Q: What does RPBE//rev-vdW-DF2 give for AlH<sub>2</sub>I* dissociation to AlHI* + H* on the (110) face of Al-terminated D0₂₃ (ZrAl3-type) ZrAl<sub>3</sub> (remark: this method puts whole depositions too far uphill)?
A: The reaction energy (each species adsorbed separately) is 0.16 eV.